Calculated properties

[DFT (r2SCAN)] BeGa2GeN4 (Pc): magnetization M = 0.00 μB/atom
[r2SCAN+rVV10] PNO₅ (Pmna): magnetization M = 0.00 μB/atom
[DFT (r2SCAN)] intermetallic Ta₄Mn₅CoAl₂ (P4̄m2) (remark: the magnetic order is undecided): magnetization M = 0.29 μB/atom
[r2SCAN+rVV10] sodium tin bromide (R3c): magnetization M = 0.00 μB/atom
[r2SCAN+rVV10] intermetallic Cs₂Ba₃Bi₄ (P2₁/c): magnetization M = 0.00 μB/atom
[DFT (r2SCAN)] MoPO₄ (Cmcm): magnetization M = 0.00 μB/atom
[r2SCAN+rVV10] Cu2ReCl6 (P-31c): magnetization M = 0.00 μB/atom
[DFT (r2SCAN)] gadolinium yttrium oxide (Gd₃Y₅O₁₂) (P1) (remark: the magnetic order is undecided): magnetization M = 0.35 μB/atom
[DFT (r2SCAN)] YGe₃N₃ (P3̄m1): magnetization M = 0.00 μB/atom
[r2SCAN+rVV10] intermetallic Ti₂Ni₃Bi₃ (C2/m) (remark: the magnetic order is undecided): magnetization M = 0.02 μB/atom
[hybrid DFT (HSE06)] molybdenum oxide (Mo₅O₁₂) (Pbcn): magnetization M = 0.00 μB/atom
[r2SCAN+U+rVV10] nickel cobalt scandium fluoride (NiCoScF₇) (Pna2₁): magnetization M = 0.00 μB/atom
[r2SCAN+U] indium titanium fluoride (In₂TiF₆) (C2/m): magnetization M = 0.00 μB/atom
[DFT-PBEsol] intermetallic MnRu₂ (Cmcm): magnetization M = 0.00 μB/atom
[DFT (r2SCAN)] tantalum niobium oxide (TaNb₂O₅) (R3̄m): magnetization M = 0.00 μB/atom
[r2SCAN+rVV10] zirconium tin sulfide (ZrSnS₄) (Pmn2₁): magnetization M = 0.00 μB/atom
[DFT (r2SCAN)] Sc4InN5 (P4/nmm): magnetization M = 0.00 μB/atom
[DFT (r2SCAN)] calcium silver oxide (CaAg₄O₃) (P1̄): magnetization M = 0.00 μB/atom
[r2SCAN+rVV10] Co₃AsP (P4/nmm) (remark: the magnetic order is undecided): magnetization M = 0.00 μB/atom
[r2SCAN+U] calcium nickel oxide (Ca₄NiO₅) (Immm): magnetization M = 0.00 μB/atom
[r2SCAN+rVV10] Zn₂AuSbO₆ (Cccm): magnetization M = 0.00 μB/atom
[r2SCAN+rVV10] copper tin oxide (Cu₃SnO₅) (Cm): magnetization M = 0.00 μB/atom
[DFT (r2SCAN)] scandium nickel hydride (ScNi₃H) (Pm3̄m): magnetization M = 0.00 μB/atom
[r2SCAN+U+rVV10] cesium manganese iodide (Cs₂MnI₄) (P2₁/m): magnetization M = 0.00 μB/atom
[DFT (r2SCAN)] ZrAuGa (F-43m): magnetization M = 0.00 μB/atom
[DFT (r2SCAN)] barium zinc selenide (Ba₂Zn₃Se₅) (Cmc2₁): magnetization M = 0.00 μB/atom
[DFT (r2SCAN)] NaHf₂O₃(BO₃) (Pc): magnetization M = 0.00 μB/atom
[r2SCAN+rVV10] La₂SbO₅ (Immm): magnetization M = 0.00 μB/atom
[r2SCAN+rVV10] Rh2GeS5 (P-1): magnetization M = 0.00 μB/atom
[DFT (r2SCAN)] niobium molybdenum manganese carbide (NbMo₂Mn₂C) (P4₁2₁2): magnetization M = 0.00 μB/atom
[r2SCAN+U] LaCoInO5 (Pbam): magnetization M = 0.00 μB/atom
[r2SCAN+U] iron vanadate (I4̄): magnetization M = 0.00 μB/atom